Calculated properties

Q: What does HSE06 on r2SCAN+rVV10 geometries give for an unsupported 6-cation-layer (101) slab cleaved from ferroelectric o-ZrO$_{2}$ (Pca21) (polar axis: c, cell area: 37 Å², adsorbed H$_{2}$O: 3 per face, H⁺ moved from positive to negative face: 1) (remark: this method missed its lab check; sensitive to the arrangement of H; the k-mesh can miss a band edge)?
A: The ionization energy from the bulk VBM at the positive polar surface is 7.52 eV and the depth of the bulk valence band maximum below the vacuum level of the negative polar face is 6.14 eV.

Task: estimate the HSE06 on r2SCAN+rVV10 geometries result for a free-standing (010) film of 4 cation layers cut from polar orthorhombic (Pca21) HfO2 (polar axis c, with 2 × (O replaced by 2 F) on each face per 26 Å² cell) (remark: this method missed its lab check; it may have no barrier to the lower form; only metastable; the k-mesh can miss a band edge).
Answer: bulk-referenced ionization potential on the side with the higher vacuum level 11.03 eV and ionisation energy I from bulk E$_{v}$ at the face with lower E$_{vac}$ 8.57 eV